Computed values

crystal  case  functional  remark  result
amorphous In-Zn oxide (In:Zn = 1:3)  In atom (bonded to 6 O; 2.60 Å from the defect) at interstitial H (charge -1; as a hydroxyl; nearest metals Zn at 2.2 Å, Zn at 2.4 Å, Zn at 2.4 Å, In at 2.6 Å and Zn at 2.7 Å)  DFT-r2SCAN  such values missed their lab check, which had only other elements; a learned potential made the glass; it may ionize in a larger cell; metals trap two of the electrons, and in HSE06 such forms are almost never as stable as charge +1; includes a lasting rearrangement of the glass; the sign means little, as η is near 1  quadrupole coupling constant C_Q of ¹¹⁵In 210 MHz; quadrupolar asymmetry parameter η_Q 0.93
amorphous InGaZnO_x (In/Ga/Zn molar ratio 2/2/1)  In atom (bonded to 5 O at 2.09 to 2.27 Å) (the lower in coupling of 2 such), no defects, quench #7  HSE06 on r2SCAN geometries  such values missed their lab check, which had only other elements; a learned potential made the glass  quadrupole coupling constant C_Q of ¹¹⁵In -158 MHz
In-Zn-O in the amorphous phase (In:Zn at. ratio 1:1)  In atom (bonded to 5 O at 2.09 to 2.16 Å), no defects, quench #3  r2SCAN with semicore states  such values missed their lab check, which had only other elements; a learned potential made the glass  quadrupole coupling constant C_Q of ¹¹⁵In 317 MHz
amorphous InGaZnO_x (In/Ga/Zn molar ratio 10/1/1)  In atom (bonded to 5 O; 3.13 Å from the defect) at an O vacancy (charge 0; the missing O was bonded to 2 In and 1 Ga; nearest metals Ga at 1.8 Å, In at 2.1 Å, In at 2.6 Å, In at 3.1 Å and In at 3.2 Å)  DFT-r2SCAN  such values missed their lab check, which had only other elements; a learned potential made the glass; it may ionize in a larger cell  quadrupole coupling constant C_Q of ¹¹⁵In -91 MHz; quadrupolar asymmetry parameter η_Q 0.87
InGaZnO4 with an amorphous structure  In atom (bonded to 6 O; 3.40 Å from the defect) at interstitial H (charge -1; as a hydroxyl; nearest metals Zn at 2.3 Å, Ga at 2.3 Å, In at 2.6 Å, Ga at 2.7 Å and Ga at 3.2 Å)  DFT-r2SCAN  such values missed their lab check, which had only other elements; a learned potential made the glass; it may ionize in a larger cell; metals trap two of the electrons, and in HSE06 such forms are almost never as stable as charge +1; includes a lasting rearrangement of the glass  quadrupole coupling constant C_Q of ¹¹⁵In 243 MHz; quadrupolar asymmetry parameter η_Q 0.76
amorphous InGaZnO_x (In/Ga/Zn molar ratio 2/1/1)  In atom (bonded to 4 O at 2.04 to 2.16 Å), no defects, quench #3  LAK on r2SCAN geometries  such values missed their lab check, which had only other elements; a learned potential made the glass; the sign means little, as η is near 1  quadrupole coupling constant C_Q of ¹¹⁵In -259 MHz
amorphous InGaZnO_x (In/Ga/Zn molar ratio 4/2/3)  In atom (bonded to 6 O; to 4 O without the defect; 2.76 Å from the defect) at interstitial H (charge +1; as a hydroxyl; nearest metals Zn at 2.4 Å, Zn at 2.5 Å, Zn at 2.6 Å, In at 2.8 Å and In at 3.6 Å)  LAK on r2SCAN geometries  such values missed their lab check, which had only other elements; a learned potential made the glass; includes a lasting rearrangement of the glass  quadrupole coupling constant C_Q of ¹¹⁵In -204 MHz
amorphous InGaZnO_x (In/Ga/Zn molar ratio 3/1/2)  In atom (bonded to 5 O at 2.10 to 2.13 Å), no defects, quench #4  DFT-r2SCAN  such values missed their lab check, which had only other elements; a learned potential made the glass  quadrupole coupling constant C_Q of ¹¹⁵In 311 MHz; quadrupolar asymmetry parameter η_Q 0.12
In-Ga-O in the amorphous phase (In:Ga at. ratio 3:1)  In atom (bonded to 6 O; to 5 O without the defect; 2.59 Å from the defect) at interstitial H (charge -1; as a hydroxyl; nearest metals Ga at 2.5 Å, In at 2.6 Å, In at 2.9 Å, Ga at 3.0 Å and In at 3.1 Å)  DFT-r2SCAN  such values missed their lab check, which had only other elements; a learned potential made the glass; metals trap two of the electrons, and in HSE06 such forms are almost never as stable as charge +1; the sign means little, as η is near 1  quadrupole coupling constant C_Q of ¹¹⁵In 114 MHz; quadrupolar asymmetry parameter η_Q 0.90
amorphous InGaZnO_x (In/Ga/Zn molar ratio 5/1/6)  In atom (bonded to 5 O; 3.71 Å from the defect) at interstitial H (charge -1; as a hydroxyl; nearest metals Zn at 2.5 Å, In at 2.6 Å, In at 2.6 Å, Ga at 2.7 Å and Zn at 2.9 Å)  LAK on r2SCAN geometries  such values missed their lab check, which had only other elements; a learned potential made the glass; it may ionize in a larger cell; metals trap two of the electrons, and in HSE06 such forms are almost never as stable as charge +1; the sign means little, as η is near 1  quadrupole coupling constant C_Q of ¹¹⁵In -155 MHz
amorphous InGaZnO_x (In/Ga/Zn molar ratio 2/3/1)  In atom (bonded to 5 O; 3.51 Å from the defect) at interstitial H (charge +1; as a hydroxyl; nearest metals Ga at 2.4 Å, Zn at 2.8 Å, In at 2.8 Å, In at 3.4 Å and In at 3.5 Å)  DFT-r2SCAN  such values missed their lab check, which had only other elements; a learned potential made the glass  quadrupole coupling constant C_Q of ¹¹⁵In -154 MHz; quadrupolar asymmetry parameter η_Q 0.11
amorphous InGaZnO_x (In/Ga/Zn molar ratio 3/2/1)  In atom (bonded to 5 O; 3.48 Å from the defect) at interstitial H (charge -1; as H on metal; nearest metals Ga at 1.6 Å, In at 2.5 Å, In at 2.7 Å, Ga at 3.2 Å and Ga at 3.3 Å)  HSE06 on r2SCAN geometries  such values missed their lab check, which had only other elements; a learned potential made the glass; usually not the lowest form at this charge; includes a lasting rearrangement of the glass  quadrupole coupling constant C_Q of ¹¹⁵In -199 MHz
amorphous InGaZnO_x (In/Ga/Zn molar ratio 1/2/1)  In atom (bonded to 5 O at 2.03 to 2.26 Å), no defects, quench #4  r2SCAN with semicore states  such values missed their lab check, which had only other elements; a learned potential made the glass; the sign means little, as η is near 1  quadrupole coupling constant C_Q of ¹¹⁵In 196 MHz
amorphous InGaZnO_x (In/Ga/Zn molar ratio 3/1/1)  In atom (bonded to 6 O at 2.06 to 2.30 Å), no defects, quench #2  r2SCAN with semicore states  such values missed their lab check, which had only other elements; a learned potential made the glass; the sign means little, as η is near 1  quadrupole coupling constant C_Q of ¹¹⁵In 212 MHz
amorphous In-Ga oxide (In:Ga = 1:1)  In atom (bonded to 5 O; 3.76 Å from the defect) at an O vacancy (charge +2; the missing O was bonded to 1 In and 2 Ga; nearest metals Ga at 1.9 Å, In at 2.5 Å, Ga at 2.7 Å, In at 3.4 Å and Ga at 3.5 Å)  HSE06 on r2SCAN geometries  such values missed their lab check, which had only other elements; a learned potential made the glass; includes a lasting rearrangement of the glass; the sign means little, as η is near 1  quadrupole coupling constant C_Q of ¹¹⁵In -201 MHz
amorphous InGaZnO_x (In/Ga/Zn molar ratio 1/3/2)  In atom (bonded to 6 O at 2.14 to 2.26 Å), no defects, quench #2  HSE06 on r2SCAN geometries  such values missed their lab check, which had only other elements; a learned potential made the glass  quadrupole coupling constant C_Q of ¹¹⁵In 123 MHz
amorphous In-Ga-Zn oxide (In:Ga:Zn = 1:3:6)  In atom (neighbours O at 2.06, 2.12, 2.14, 2.14 and 2.19 Å; nearest metal Zn at 3.13 Å; 2.67 Å from the defect) at an O vacancy (charge +2; the missing O was bonded to 2 In, 1 Ga and 1 Zn; nearest metals In at 2.0 Å, Zn at 2.2 Å, Ga at 2.3 Å, In at 2.7 Å and Zn at 3.3 Å)  LAK on r2SCAN geometries  such values missed their lab check, which had only other elements; a learned potential made the glass; includes a lasting rearrangement of the glass; the sign means little, as η is near 1  quadrupole coupling constant C_Q of ¹¹⁵In -242 MHz; quadrupolar asymmetry parameter η_Q 0.93
amorphous In2O3  In atom (bonded to 6 O; 3.62 Å from the defect) at an O vacancy holding two H (charge +2; as one H on metal and a hydroxyl; the missing O was bonded to 4 In; nearest metals In at 2.0 Å, In at 2.1 Å, In at 2.7 Å, In at 2.8 Å and In at 3.8 Å)  DFT-r2SCAN  such values missed their lab check, which had only other elements; a learned potential made the glass  quadrupole coupling constant C_Q of ¹¹⁵In -129 MHz; quadrupolar asymmetry parameter η_Q 0.87
amorphous In-Zn oxide (In:Zn = 2:1)  In atom (bonded to 5 O; 2.97 Å from the defect) at interstitial H (charge -1; as H on metal; nearest metals In at 1.9 Å, In at 1.9 Å, In at 3.0 Å, In at 3.1 Å and In at 3.4 Å)  DFT-r2SCAN  such values missed their lab check, which had only other elements; a learned potential made the glass; the structure isn't a minimum in HSE06; usually not the lowest form at this charge; the sign means little, as η is near 1  quadrupole coupling constant C_Q of ¹¹⁵In -142 MHz; quadrupolar asymmetry parameter η_Q 0.92
amorphous InGaZnO_x (In/Ga/Zn molar ratio 4/1/1)  In atom (bonded to 5 O and 1 H; to 6 O without the defect; 2.19 Å from the defect) at an O vacancy holding two H (charge +2; as one H on metal and a hydroxyl; the missing O was bonded to 3 In and 1 Ga; nearest metals In at 2.2 Å, In at 2.2 Å, In at 2.3 Å, Ga at 2.4 Å and In at 3.1 Å)  HSE06 on r2SCAN geometries  such values missed their lab check, which had only other elements; a learned potential made the glass; the sign means little, as η is near 1  quadrupole coupling constant C_Q of ¹¹⁵In -141 MHz
amorphous InGaZnO_x (In/Ga/Zn molar ratio 5/1/3)  In atom (bonded to 5 O; to 6 O without the defect; 3.37 Å from the defect) at an O vacancy holding two H (charge +2; as one H on metal and a hydroxyl; the missing O was bonded to 2 In and 1 Zn; nearest metals In at 2.0 Å, In at 2.1 Å, Zn at 2.3 Å, In at 3.2 Å and Zn at 3.3 Å)  LAK on r2SCAN geometries  such values missed their lab check, which had only other elements; a learned potential made the glass  quadrupole coupling constant C_Q of ¹¹⁵In 143 MHz
In-Ga-O in the amorphous phase (In:Ga at. ratio 1:2)  In atom (bonded to 5 O at 2.09 to 2.18 Å), no defects, quench #1  HSE06 on r2SCAN geometries  such values missed their lab check, which had only other elements; a learned potential made the glass  quadrupole coupling constant C_Q of ¹¹⁵In 221 MHz
amorphous In-Ga-Zn oxide (In:Ga:Zn = 2:1:2)  In atom (bonded to 6 O; 3.56 Å from the defect) at an O vacancy holding one H (charge +1; as H on metal; the missing O was bonded to 1 In, 1 Ga and 2 Zn; nearest metals Zn at 2.0 Å, Zn at 2.0 Å, Ga at 2.2 Å, In at 2.9 Å and Zn at 3.1 Å)  LAK on r2SCAN geometries  such values missed their lab check, which had only other elements; a learned potential made the glass; includes a lasting rearrangement of the glass  quadrupole coupling constant C_Q of ¹¹⁵In 230 MHz
amorphous InGaZnO_x (In/Ga/Zn molar ratio 1/1/4)  In atom (with a share of the trapped electrons; neighbours O at 2.04, 2.17, 2.28 and 2.33 Å; nearest metal In at 2.77 Å; 4.16 Å from the defect) at interstitial H (charge -1; as a hydroxyl; nearest metals Ga at 2.5 Å, Zn at 2.7 Å, In at 2.8 Å, Ga at 3.4 Å and Zn at 3.6 Å)  LAK on r2SCAN geometries  such values missed their lab check, which had only other elements; a learned potential made the glass; metals trap two of the electrons, and in HSE06 such forms are almost never as stable as charge +1; includes a lasting rearrangement of the glass  quadrupole coupling constant C_Q of ¹¹⁵In -313 MHz; quadrupolar asymmetry parameter η_Q 0.20